amorphous-phase Al2O3, θ(F) = 7.2 nm⁻², ligand transfer F* + Al(C2H5)3 → C2H5* + AlF(C2H5)2, which hands C2H5 to a top Al atom (originally bonded to 2 O and 2 F), 1.11 nm² cell by r2SCAN+rVV10 (remark: one patch of a glass that a learned potential made; the surface is metastable, as it has a lower form) -> C-Al separation at the saddle point (bond formed in the reaction) 2.01 Å, Al-F separation at the saddle point (bond formed in the reaction) 1.76 Å, Al-C separation at the saddle point (bond broken in the reaction) 2.60 Å, F-Al separation at the saddle point (bond broken in the reaction) 1.90 Å, lower-bound estimate of the imaginary harmonic frequency at the transition state 106 cm^-1